Formula; Space group; System; Method; net magnetization [Bohr magnetons per atom]
CsSmS2; R-3m; (11-20) surface, 4.2 Å film; PBEsol; 1.2